A surface Hf atom (bonded to 6 O, and to N of the adsorbate; 1.9 Å below the adsorbate-free surface's top heavy atom) beside the adsorbed product of the step O-H* + Sn(NMe2)4 → O-Sn(NMe2)3* + HNMe2 on hydroxyl-covered m-HfO2(-111) with terminal OH at 2.3/nm², bridging OH at 2.3/nm² and H2O at 2.3/nm² (0.76 nm⁻² coverage) was studied in r2SCAN ΔSCF on r2SCAN+rVV10 geometries (remark: its lab check passed, but had no case like this; its calibration, in a metal, may not carry over; the product may have lower forms; less sure for a transition metal in a compound), where its core-level Hf 4f7/2 binding energy (from the vacuum level of the adsorbate-free surface, calibrated to one measured line) equals 20.95 eV.

Within hybrid DFT (HSE06), the V_O + 2H defect close to the β-Ga2O3(-201)/amorphous Al2O3 interface (a-Al2O3 side of interface 1, d = 3.1 Å) (remark: one site in one model; a lower structure may be missing; the passivant doesn't stay bonded at the defect; its depth differs with its charge; not checked against measurements) is found to have a passivation reaction energy (negative if exothermic) exchanging atoms with H2 molecules (Fermi level at mid-gap of β-Ga2O3) of -2.08 eV.

Vacancy-mediated migration of rhenium in hexagonal Zr (zirconium) (space group P63/mmc) (substitutional on the Zr site, paired with V_Zr) was studied in optB86b-vdW on r2SCAN geometries (remark: not checked against measurements), where its migration barrier (within the (001) plane) equals 1.07 eV, its upper bound on the migration barrier (in all three dimensions) equals 1.25 eV, its top of the highest hop in which the guest moves (above the lowest guest-vacancy pair) equals 1.07 eV and its solute-vacancy binding energy (positive if they attract) equals 0.34 eV.

An O atom (bonded to 1 In and 2 Ga; 3.52 Å from the defect) at an O vacancy holding one H (charge +1; as H on metal; the missing O was bonded to 1 In and 2 Ga; nearest metals Ga at 1.7 Å, In at 2.1 Å, Ga at 2.3 Å, Ga at 3.2 Å and Ga at 3.4 Å) in amorphous In-Ga-O with In:Ga = 1:5 was studied in DFT (r2SCAN) (remark: not checked against measurements; a learned potential made the glass; without the cell's charged background, about 0.2 eV higher per unit of positive charge; with the core hole its sign may differ), where its initial-state O 1s binding-energy shift (relative to its element's mean in the defect-free film) equals 0.27 eV and its initial-state O 1s binding-energy shift (relative to the same atom without the defect) equals 0.06 eV.